First-principles data

the orthorhombic Ge5Si (100) surface (Imm2) (8.1 Å film, hydrogen-capped) was studied in DFT (LDA), where its electron affinity (EA) equals 3.0 eV. tetragonal ordered Cd0.2Zn0.8Te (I-4m2) was studied in bond-order (force field), where its cell volume per atom equals 29 A^3/atom. A neutral S-site vacancy (V_{S}) (next to 1 Cd and 3 Zn) in monoclinic Cd2Zn3S4Se (Cm) (30-atom cell) was studied in PBE+D2, where its theoretical widest band gap in the vicinity of the Fermi level equals 1.368 eV and its theoretical energy gap between occupied and unoccupied states equals 1.368 eV. cubic NbV (Pm-3m) was studied in DFT-PBEsol (remark: doubtful: the cell and its end members may not have kept one structure), where its mixing energy relative to V and Nb in the Im-3m structure equals 57.58 meV per atom.